Zr2Pt2Ga(010) surface [C2/c], slab thickness = 11.2 Å by vdW-DF2 => DOS within ~0.2 eV of E_F 0.865 states/eV per atom
TiNb2Si6 [C222] by HSE03 => V/N 14.3 Å³ per atom
LiFeCl4(100) surface [I-4], slab thickness = 11.1 Å by HSE06 => net magnetization 0.83 μB/atom
PtCo5Al6 [Cmmm] by HSE06 (remark: doubtful: it includes the strain energy of another functional's geometry) => formation energy -0.64 eV per atom